Simulation summary

At the G0W0 with spin-orbit coupling level, KLiTe (space group P4/nmm, no. 129) shows a computed electronic band gap of 3.97 eV.

At the r²SCAN level, Sc2Co3Si (space group P6_3/mmc, no. 194) (spin-unpolarized) shows a heat of formation of -0.47 eV atom⁻¹.

At the GGA-PBE level, cubic antiperovskite Mn3SbN shows a computed electronic band gap of 0.00 eV.

According to r2SCAN+rVV10, CsRbBe2O3 (space group C2/m, no. 12) has a V/N of 17.1 Å3/atom.

At the HSE level, CaMnO2 (space group I4_1/amd, no. 141) shows a computed electronic band gap of 3.57 eV.

According to r²SCAN, Gd2MnFeC4 (space group P-4m2) has a magnetic moment per atom of 0.00 μ_B/atom.

According to r2SCAN+rVV10, BaLuCuSe3 (space group Cmcm, no. 63) has a V/N of 24.7 Å3/atom.

At the HSE level, KAlTe2 (space group I-42d, no. 122) shows a computed E_g (direct) of 3.04 eV and a ρ of 3.62 g/cc.